Formula  Space group  System  Functional  Ionisation energy by HSE06 [eV]  Electron affinity by HSE06 [eV]  measured
AlN (aluminum nitride)  #225  (100)-oriented surface, atoms: as cut, against: Si  HSE06, as a correction to r2SCAN+rVV10  4.62  -1.54  AlN (P63mc): ionisation energy = 9.5 eV (air-exposed epitaxial film, unchanged after sputter and anneal, synchrotron ARUPS), electron affinity = 1.9 eV